First-principles data

Al on the Cu sublattice at the metastable structure of the Σ5 (310)[001] symmetric tilt boundary in θ-CuAl₂, substituting on the most compressed Cu site, one antisite atom per 0.91 nm²
functional: r²SCAN
remark: not checked against measurements
solute segregation energy, referenced to a substitutional site in bulk CuAl₂ (negative values favour segregation): -0.03 eV